Calculated properties

Task: estimate the HSE06 ΔSCF on r2SCAN+rVV10 geometries result for a Hf atom (in Cl2Hf; bonded to 2 Cl, and to 3 O of the surface) of the adsorbed product of the step HfCl3* → HfCl2* + Cl* (earlier: HfCl4 dissociates at its bond to Cl) on clean ($\bar{1}$11)-oriented monoclinic HfO$_2$ surface (surface concentration Γ = 0.76 nm⁻²) (remark: its lab check passed, but had no case like this; the product may have lower forms; less sure for a transition metal in a compound).
Answer: XPS chemical shift of Hf 4f7/2 from the substrate component 0.14 eV